- NbW (Pm-3m, #221): PET-OMat-S (machine-learned potential) formation enthalpy -0.01 eV/atom
- CdPb2I6 (P3m1, #156): rev-vdW-DF2 average volume per atom 40.4 Å^3/atom